trigonal Pu2TaRh9 intermetallic (space group No. 164), (0001) face, 6.8 Å film
functional: PET-OMat-S (machine-learned potential)
surface energy: 1.58 J/m2

tetragonal Mg2CeSi2 (magnesium cerium silicide) (space group No. 123)
functional: r2SCAN
density of electronic states g(E) within roughly 0.4 eV on either side of the Fermi level: 0.821 states/eV per atom
spin polarization near the Fermi level: 55.91 %
maximum local spin moment: 0.861 μB

Y5ZrN6 (space group C2/m), B substituting for N (site 1 of 2), 1 in 18
functional: HSE06
ΔE_sub: 4.57 eV

trigonal TiTa2WN4 (titanium tantalum tungsten nitride) (space group No. 156)
functional: PBEsol
density of electronic states g(E) within roughly 0.4 eV on either side of the Fermi level: 0.251 states/eV per atom

trigonal NbMn8Ru3 intermetallic (space group No. 156), neutral missing ruthenium atom (v(Ru)) (next to 12 Mn, 3 Nb and 1 Ru), 36-atom cell, from the pure elements
functional: vdW-DF2
remark: doubtful: it includes the strain energy of another functional's geometry
defect formation enthalpy ΔH_f: 2.18 eV

rhombohedral SnGe11 (tin germanide) (space group No. 146), arsenic dopant on a germanium site (As(Ge)) (site 2 of 7), 1 in 44
functional: r²SCAN+D3(BJ)
density of electronic states g(E) within roughly 0.4 eV on either side of the Fermi level: 0.145 states/eV per atom

Cd5STe4 (space group Imm2), (100) surface, 6.7 Å film
functional: WC
VBM depth below vacuum: 5.40 eV

Mg3Ru2PtSn3 (space group P-62m), (10-10) surface, 6.5 Å film
functional: r2SCAN
⟨d_NN⟩: 2.669 Å
film thickness (nucleus to nucleus): 5.148 Å
minimum atomic pair distance r_min: 2.641 Å

monoclinic Rh7Al3 intermetallic (space group No. 12)
functional: PBEsol
density of electronic states g(E) within roughly 0.2 eV on either side of the Fermi level: 0.769 states/eV per atom

orthorhombic PbZn2CdSSe3 (space group No. 25)
functional: BLYP
E_f: -0.71 eV per atom

trigonal Zr3Co2PdAl3 intermetallic (space group No. 157), neutral palladium antisite on the zirconium site (Pd(Zr)), 27-atom cell
functional: LDA
density of electronic states g(E) within roughly 0.4 eV on either side of the Fermi level: 0.676 states/eV per atom

tetragonal Zr4CoPt intermetallic (space group No. 97)
functional: EAM (force field)
C44: 45.42 GPa
ν (Hill average): 0.405
longitudinal sound speed in the polycrystalline material: 4.374 km/s
S-wave velocity of the polycrystalline material: 1.752 km/s
elastic Debye temperature θ_D: 219.2 K

rhombohedral Hf6NO (space group No. 148), (10-10) face, 8.0 Å film
functional: HSE06
remark: doubtful: it includes the strain energy of another functional's geometry
surface energy: 2.26 J/m2

tetragonal MgCo5Ga4 intermetallic (space group No. 123), (110) face, 8.1 Å film
functional: HSE06
net magnetization: 0.78 μB/atom

cubic Ag12In3Au intermetallic (space group No. 229)
functional: r2SCAN
E_f: -0.05 eV per atom

monoclinic Rb3RhCl5F (space group No. 8)
functional: rev-vdW-DF2
remark: doubtful: it includes the strain energy of another functional's geometry
E_f: -1.71 eV per atom